Q: What does WC give for a (100)-oriented Cl3I2In5 surface in C2/m, no. 12 (t_film = 12.7 Å) (remark: doubtful: it includes the strain energy of another functional's geometry)?
A: The E_surf is 0.06 J/m².